[r2SCAN meta-GGA] tetragonal VBO4 (I-4): effective e33 along the optimum direction = 0.28 C/m², hydrostatic charge coefficient dh (absolute value) = 0.0 pC/N, largest longitudinal piezoelectric voltage constant = 133 mV m/N, square of the maximum thickness-mode electromechanical coupling factor = 2.1 %, maximum clamped-film piezoelectric constant e31,f = 0.43 C/m², maximum piezoelectric energy-harvesting figure of merit (FOM) = 2.8 GPa
[PBEsol+U] monoclinic V2La5O12 (C2): effective e33 along the optimum direction = 1.19 C/m², longitudinal d_max = 7.5 pC/N, maximum shear piezoelectric charge constant = 18.4 pC/N, hydrostatic charge coefficient dh (absolute value) = 5.4 pC/N, largest longitudinal piezoelectric voltage constant = 41.1 mV m/N, square of the maximum thickness-mode electromechanical coupling factor = 4.2 %
[r²SCAN+rVV10 and r²SCAN] SnGeS2 (Pmc21): effective e33 along the optimum direction = 1.04 C/m², longitudinal d_max = 18.4 pC/N, maximum shear piezoelectric charge constant = 13.2 pC/N, hydrostatic charge coefficient dh (absolute value) = 21.1 pC/N, largest longitudinal piezoelectric voltage constant = 66.7 mV m/N, square of the maximum thickness-mode electromechanical coupling factor = 7.2 %
[r2SCAN meta-GGA] inverse spinel Ga2MgO4 (P4122): effective e33 along the optimum direction = 0.00 C/m², longitudinal d_max = 0.0 pC/N, maximum shear piezoelectric charge constant = 0.1 pC/N, hydrostatic charge coefficient dh (absolute value) = 0.0 pC/N, largest longitudinal piezoelectric voltage constant = 0.0 mV m/N, square of the maximum thickness-mode electromechanical coupling factor = 0.0 %
[r2SCAN meta-GGA] tetragonal Al2GeS (I-42d): effective e33 along the optimum direction = 0.22 C/m², longitudinal d_max = 2.2 pC/N, maximum shear piezoelectric charge constant = 4.4 pC/N, hydrostatic charge coefficient dh (absolute value) = 0.0 pC/N, largest longitudinal piezoelectric voltage constant = 19.8 mV m/N, square of the maximum thickness-mode electromechanical coupling factor = 0.3 %
[r2SCAN meta-GGA] tetragonal AgYSe2 (P-421m): effective e33 along the optimum direction = 0.15 C/m², longitudinal d_max = 1.7 pC/N, maximum shear piezoelectric charge constant = 10.6 pC/N, hydrostatic charge coefficient dh (absolute value) = 0.0 pC/N, largest longitudinal piezoelectric voltage constant = 11.3 mV m/N, square of the maximum thickness-mode electromechanical coupling factor = 0.2 %
[r²SCAN and HSE06] orthorhombic Ti2Gd2O7 (Cmc21): effective e33 along the optimum direction = 2.99 C/m², longitudinal d_max = 31.9 pC/N, maximum shear piezoelectric charge constant = 57.2 pC/N, hydrostatic charge coefficient dh (absolute value) = 13.9 pC/N, largest longitudinal piezoelectric voltage constant = 109 mV m/N, square of the maximum thickness-mode electromechanical coupling factor = 18.8 %
[r2SCAN meta-GGA] cubic BiK3O3 (I-43m): effective e33 along the optimum direction = 0.01 C/m², longitudinal d_max = 0.4 pC/N, maximum shear piezoelectric charge constant = 0.8 pC/N, hydrostatic charge coefficient dh (absolute value) = 0.0 pC/N, largest longitudinal piezoelectric voltage constant = 7.5 mV m/N, square of the maximum thickness-mode electromechanical coupling factor = 0.0 %
[r²SCAN+U and HSE06] tetragonal MgFeSe2O8 (I-4m2): effective e33 along the optimum direction = 0.21 C/m², longitudinal d_max = 3.5 pC/N, maximum shear piezoelectric charge constant = 8.5 pC/N, hydrostatic charge coefficient dh (absolute value) = 0.0 pC/N, largest longitudinal piezoelectric voltage constant = 36.5 mV m/N, square of the maximum thickness-mode electromechanical coupling factor = 0.3 %
[r²SCAN+U and HSE06] monoclinic V3HfO9 (Cc): effective e33 along the optimum direction = 0.23 C/m², longitudinal d_max = 3.5 pC/N, maximum shear piezoelectric charge constant = 4.6 pC/N, hydrostatic charge coefficient dh (absolute value) = 4.6 pC/N, largest longitudinal piezoelectric voltage constant = 31.6 mV m/N, square of the maximum thickness-mode electromechanical coupling factor = 0.8 %
[r2SCAN meta-GGA] tetragonal NaBa4CuO10C2 (I-42m): effective e33 along the optimum direction = 0.61 C/m², hydrostatic charge coefficient dh (absolute value) = 0.0 pC/N
[r2SCAN meta-GGA] SrTiTeO6 (P312): effective e33 along the optimum direction = 0.01 C/m², longitudinal d_max = 0.2 pC/N, maximum shear piezoelectric charge constant = 1.3 pC/N, hydrostatic charge coefficient dh (absolute value) = 0.0 pC/N, largest longitudinal piezoelectric voltage constant = 1.2 mV m/N, square of the maximum thickness-mode electromechanical coupling factor = 0.0 %
[r2SCAN meta-GGA] SrLaGaO4 (I4mm): effective e33 along the optimum direction = 1.59 C/m², longitudinal d_max = 11.5 pC/N, maximum shear piezoelectric charge constant = 14.1 pC/N, hydrostatic charge coefficient dh (absolute value) = 1.0 pC/N, largest longitudinal piezoelectric voltage constant = 55.7 mV m/N, square of the maximum thickness-mode electromechanical coupling factor = 5.2 %
[r²SCAN+rVV10 and r²SCAN] monoclinic BeCdTe2 (Cm): effective e33 along the optimum direction = 0.06 C/m², longitudinal d_max = 0.8 pC/N, maximum shear piezoelectric charge constant = 1.5 pC/N, hydrostatic charge coefficient dh (absolute value) = 0.6 pC/N, largest longitudinal piezoelectric voltage constant = 9.2 mV m/N, square of the maximum thickness-mode electromechanical coupling factor = 0.0 %
[r2SCAN meta-GGA] orthorhombic Ir2NbYSb2 (Pmn21): effective e33 along the optimum direction = 0.32 C/m², longitudinal d_max = 1.7 pC/N, maximum shear piezoelectric charge constant = 2.8 pC/N, hydrostatic charge coefficient dh (absolute value) = 1.3 pC/N, largest longitudinal piezoelectric voltage constant = 8.4 mV m/N, square of the maximum thickness-mode electromechanical coupling factor = 0.2 %
[r2SCAN meta-GGA] Cu6TaVS8 (P-4m2): effective e33 along the optimum direction = 0.12 C/m², longitudinal d_max = 2.8 pC/N, maximum shear piezoelectric charge constant = 4.9 pC/N, hydrostatic charge coefficient dh (absolute value) = 0.0 pC/N, largest longitudinal piezoelectric voltage constant = 47.6 mV m/N, square of the maximum thickness-mode electromechanical coupling factor = 0.3 %
[r2SCAN meta-GGA] rhombohedral GeS2O8 (R3): effective e33 along the optimum direction = 0.23 C/m², longitudinal d_max = 2.5 pC/N, maximum shear piezoelectric charge constant = 8.2 pC/N, hydrostatic charge coefficient dh (absolute value) = 1.1 pC/N, largest longitudinal piezoelectric voltage constant = 38.8 mV m/N, square of the maximum thickness-mode electromechanical coupling factor = 0.8 %
[r2SCAN meta-GGA] rhombohedral ScH6P3O12 (R3c): effective e33 along the optimum direction = 0.49 C/m², longitudinal d_max = 7.7 pC/N, maximum shear piezoelectric charge constant = 8.8 pC/N, hydrostatic charge coefficient dh (absolute value) = 1.7 pC/N, largest longitudinal piezoelectric voltage constant = 162 mV m/N, square of the maximum thickness-mode electromechanical coupling factor = 5.3 %
[r²SCAN+rVV10 and r²SCAN] HgAl2Te4 (I-4): effective e33 along the optimum direction = 0.21 C/m², longitudinal d_max = 4.1 pC/N, maximum shear piezoelectric charge constant = 7.6 pC/N, hydrostatic charge coefficient dh (absolute value) = 0.0 pC/N, largest longitudinal piezoelectric voltage constant = 38.0 mV m/N, square of the maximum thickness-mode electromechanical coupling factor = 0.6 %
[r2SCAN meta-GGA] rhombohedral GeSe (R3m): effective e33 along the optimum direction = 1.85 C/m², longitudinal d_max = 122 pC/N, maximum shear piezoelectric charge constant = 143 pC/N, hydrostatic charge coefficient dh (absolute value) = 72.5 pC/N, largest longitudinal piezoelectric voltage constant = 290 mV m/N, square of the maximum thickness-mode electromechanical coupling factor = 38.9 %
[r²SCAN+U and HSE06] monoclinic Mo2Ba3O8 (C2): effective e33 along the optimum direction = 1.26 C/m², longitudinal d_max = 29.2 pC/N, hydrostatic charge coefficient dh (absolute value) = 15.7 pC/N, largest longitudinal piezoelectric voltage constant = 137 mV m/N, square of the maximum thickness-mode electromechanical coupling factor = 9.9 %, maximum clamped-film piezoelectric constant e31,f = 1.02 C/m²
[r2SCAN meta-GGA] MgZn2O3 (Imm2): effective e33 along the optimum direction = 0.94 C/m², longitudinal d_max = 6.5 pC/N, maximum shear piezoelectric charge constant = 11.2 pC/N, hydrostatic charge coefficient dh (absolute value) = 0.2 pC/N, largest longitudinal piezoelectric voltage constant = 85.7 mV m/N, square of the maximum thickness-mode electromechanical coupling factor = 5.3 %
[r2SCAN meta-GGA] monoclinic BiSiF7 (P21): effective e33 along the optimum direction = 0.66 C/m², longitudinal d_max = 10.2 pC/N, maximum shear piezoelectric charge constant = 9.4 pC/N, hydrostatic charge coefficient dh (absolute value) = 9.4 pC/N, largest longitudinal piezoelectric voltage constant = 100 mV m/N, square of the maximum thickness-mode electromechanical coupling factor = 6.1 %
[r2SCAN meta-GGA] hexagonal Sn3Zn2O8 (P63mc): effective e33 along the optimum direction = 0.24 C/m², longitudinal d_max = 2.3 pC/N, maximum shear piezoelectric charge constant = 5.2 pC/N, hydrostatic charge coefficient dh (absolute value) = 1.4 pC/N, largest longitudinal piezoelectric voltage constant = 23.7 mV m/N, square of the maximum thickness-mode electromechanical coupling factor = 0.3 %